DFT results

With r2SCAN+rVV10, we obtain for Mo(CO)6 on fluorinated rutile TiO2(110) (5.2 terminal F and 5.2 bridging F per nm²) (molecular adsorption, coverage 0.87 nm⁻²) (remark: the gap nearly closes, so it's sensitive to the cell and method; the surface is metastable, as it has a lower form) a closest nonbonded contact between adsorbate C and surface F of 2.90 Å and a largest adsorption-induced change in Mo-C bond length of 0.010 Å.